Computed values

LiVPO (Pmma) by r²SCAN => ρ 3.271 g/cc, average nearest-neighbor distance 2.024 angstrom, lattice parameter a 5.456 angstrom, unit-cell edge length b 3.128 angstrom, unit-cell edge length c 6.238 angstrom, average V-site bond length (2 nearest neighbors) 1.891 angstrom
MnFe4Pt3Pd4 (Pmmm), +3% shear strain between [100] and [010] by GGA-PBEsol (remark: not the ground state) => average nearest-neighbor distance 2.629 angstrom, shortest bond length from Pd to its first coordination sphere 2.611 angstrom, first-shell Pd bond distance (max.) 2.768 angstrom
CdHg2S2Se (R3m, no. 160), -2.25% (0001) biaxial strain, out-of-plane dimension fixed by HSE => calculated bandgap energy 0.69 eV
Ba4Ge4MgSr3 (Pm, no. 6), +2.25% (001) biaxial strain, out-of-plane dimension fixed by r²SCAN (remark: doubtful: two programs disagree under PBEsol) => E(ε) − E(0) 6.528 meV atom⁻¹